Simulation summary

Ir1 O4 V1 in Pnc2 was studied in r²SCAN+rVV10, where its density ρ equals 8.46 g/cm^3, its ΔE vs. competing phases equals 30 meV/atom and its cohesion energy equals 5.80 eV atom⁻¹.
Ce2 Co1 In8 in P4/mmm was studied in DFT (PBE), where its density ρ equals 7.80 g/cm^3, its ΔE vs. competing phases equals 0 meV/atom, its cohesion energy equals 3.25 eV atom⁻¹ and its D(EF) equals 1.22 per eV per atom.
Within DFT (PBEsol), S8 Tl1 V5 in C2/m is found to have a density ρ of 5.37 g/cm^3 and a D(EF) of 0.61 per eV per atom. Measurements on S8 Tl1 V5 (C2) find a density of 4.9 g/cm³ (measured density).
Within DFT (PBEsol), NaLaReH7 in P-421m is found to have a density ρ of 5.28 g/cm^3.
Within r2SCAN meta-GGA, Mn1 Na2 P1 Sn1 in P4/nmm is found to have a density ρ of 3.76 g/cm^3, a ΔE vs. competing phases of 56 meV/atom, a cohesion energy of 2.88 eV atom⁻¹ and a D(EF) of 0.10 per eV per atom.
Within DFT (PBE), Al4 Lu1 U1 in F4̄3m is found to have a density ρ of 7.31 g/cm^3, a ΔE vs. competing phases of 112 meV/atom, a cohesion energy of 4.26 eV atom⁻¹ and a D(EF) of 1.25 per eV per atom.
Within r2SCAN meta-GGA, Cd4 K1 Pb1 in Cmcm is found to have a density ρ of 6.61 g/cm^3, a ΔE vs. competing phases of 41 meV/atom, a cohesion energy of 1.44 eV atom⁻¹ and a D(EF) of 0.30 per eV per atom.
Ni1 Sb2 Yb1 in P4/nmm was studied in DFT (PBE), where its density ρ equals 8.77 g/cm^3, its ΔE vs. competing phases equals -14 meV/atom, its cohesion energy equals 3.56 eV atom⁻¹ and its D(EF) equals 0.68 per eV per atom.
Li1 Pt1 in Pm3̄m was studied in r2SCAN meta-GGA, where its density ρ equals 13.43 g/cm^3, its cohesion energy equals 4.14 eV atom⁻¹ and its D(EF) equals 0.329 per eV per atom.
Eu1 Hg2 in P6/mmm was studied in r2SCAN meta-GGA, where its density ρ equals 11.53 g/cm^3, its ΔE vs. competing phases equals -29 meV/atom, its cohesion energy equals 1.59 eV atom⁻¹ and its D(EF) equals 0.77 per eV per atom.
SrCaCu4S4 in P2/m was studied in r²SCAN+rVV10, where its density ρ equals 4.82 g/cm^3, its ΔE vs. competing phases equals 33 meV/atom and its cohesion energy equals 4.39 eV atom⁻¹.
KCuSc2Se4 in R3m was studied in r2SCAN meta-GGA, where its density ρ equals 4.51 g/cm^3, its ΔE vs. competing phases equals 16 meV/atom and its cohesion energy equals 4.44 eV atom⁻¹.
GdCoSi2 in Cmcm was studied in r2SCAN meta-GGA, where its density ρ equals 6.92 g/cm^3, its ΔE vs. competing phases equals -10 meV/atom, its cohesion energy equals 5.24 eV atom⁻¹ and its D(EF) equals 0.41 per eV per atom.
Hg3Te2I2 in I213 was studied in r²SCAN+D4, where its density ρ equals 7.26 g/cm^3 and its ΔE vs. competing phases equals -44 meV/atom. Experiment gives Hg3Te2I2 (phase not stated) a density of 7.08 g/cm³ (powder).
Within r²SCAN+rVV10, BaHPO₄·H₂O in P1 is found to have a density ρ of 3.76 g/cm^3 and a cohesion energy of 4.84 eV atom⁻¹.
Within r2SCAN meta-GGA, MgPt2Bi in Fm-3m is found to have a density ρ of 13.94 g/cm^3, a cohesion energy of 4.22 eV atom⁻¹ and a D(EF) of 0.22 per eV per atom.
As2 Be2 K1 Rb1 in P3̄m1 was studied in r²SCAN+rVV10, where its density ρ equals 3.49 g/cm^3, its ΔE vs. competing phases equals 38 meV/atom and its cohesion energy equals 3.13 eV atom⁻¹.
Ag1 Cr4 In1 S8 in F4̄3m was studied in r2SCAN meta-GGA, where its density ρ equals 4.25 g/cm^3, its ΔE vs. competing phases equals -41 meV/atom and its cohesion energy equals 4.01 eV atom⁻¹.
Within r²SCAN+U, Ca3 Cr2 O6 in C2/m is found to have a density ρ of 3.93 g/cm^3 and a ΔE vs. competing phases of 102 meV/atom.
Within r2SCAN meta-GGA, AgCuF3 in C2/c is found to have a density ρ of 6.13 g/cm^3, a ΔE vs. competing phases of -18 meV/atom and a cohesion energy of 3.46 eV atom⁻¹.
Dy2Au3Si3 in Amm2 was studied in r2SCAN meta-GGA, where its density ρ equals 10.85 g/cm^3, its ΔE vs. competing phases equals -1 meV/atom and its D(EF) equals 0.26 per eV per atom.
Cr2 O6 V1 in P1̄ was studied in r²SCAN+U, where its density ρ equals 4.03 g/cm^3 and its ΔE vs. competing phases equals 76 meV/atom.
Within DFT (PBE), Ca3Bi in P63/mmc is found to have a density ρ of 4.05 g/cm^3, a ΔE vs. competing phases of 131 meV/atom, a cohesion energy of 2.51 eV atom⁻¹ and a D(EF) of 0.76 per eV per atom.
Cl2 F2 O2 in P1 was studied in r²SCAN+rVV10, where its density ρ equals 2.29 g/cm^3 and its cohesion energy equals 2.04 eV atom⁻¹.